DFT results

| Compound | Space group | Method | Average electron effective mass [m_0] |
|---|---|---|---|
| Ti2PtNiGe2 | P-4m2 | DFT (LDA) | 0.94 |